Computed values

| Compound | Space group | Method | G_VRH [GPa] | Hill Young's modulus EH [GPa] |
|---|---|---|---|---|
| orthorhombic Fe2CoCu | Pmmm | EAM (force field) | 40.47 | 110.2 |